First-principles data

| Compound | Symmetry | experiment | Functional | Result |
|---|---|---|---|---|
| HfZrSiI2 | P3m1 | - | r2SCAN+rVV10 | net spin moment 0.00 μB/atom |
| BNTe | P321 | - | r2SCAN | mass per unit volume 4.25 g cm⁻³; energy above the convex hull of competing phases 44 meV atom⁻¹; atomisation energy per atom 5.29 eV per atom |
| Ti₂AsTe₂ | R-3m | - | rev-vdW-DF2 | net spin moment 0.00 μB/atom |
| Pd₂BeS₃ | I-4m2 | - | r2SCAN | calculated E_gap 0.72 eV |
| Zn2SeS | Cmmm | - | HSE06 | calculated minimum direct band gap 2.89 eV; mass per unit volume 4.44 g cm⁻³; energy above the convex hull of competing phases 50 meV atom⁻¹ |
| OsPdAs₂Se₂ | P2₁ | - | derived from perturbation theory for the dielectric response (r2SCAN) | average transverse effective charge of palladium -1.71 e; largest principal refractive index 5.45 |
| titanium diselenide | R-3m | TiSe2 (P-3m1): cohesive energy 4.49 eV per atom (heats of formation); TiSe2 (hexagonal, P-3m1): density 5.26 g/cm³ | r2SCAN | mass per unit volume 4.45 g cm⁻³; energy above the convex hull of competing phases 14 meV atom⁻¹; atomisation energy per atom 4.53 eV per atom; DOS(E_F) 0.17 per eV per atom |
| Hg₂Zn₂S₃O₁₂ | C2/c | - | r2SCAN | mass per unit volume 5.23 g cm⁻³; energy above the convex hull of competing phases 44 meV atom⁻¹; atomisation energy per atom 3.80 eV per atom |
| Al₇Si | Fm-3m | - | r2SCAN | formation energy from the elements 0.08 eV per atom |
| T2-Al₂MgC₂ | - | - | an independent-particle absorption spectrum (r2SCAN, shifted to HSE06's gap) | independent-particle electronic dielectric constant 6.91; long-wavelength birefringence in the independent-particle approximation 0.196; static refractive index in the independent-particle approximation 2.63; spread in the absorption edge across light polarizations 0.01 eV; calculated energy of the absorption threshold above the fundamental gap 1.34 eV |
| Nb₂OCl₇ | P-1 | - | r2SCAN+D4 | net spin moment 0.00 μB/atom |
| NbTa | Pm-3m | - | phonons alone in PBEsol, at 300 K | electron MFP at 300 K 3.2 nm |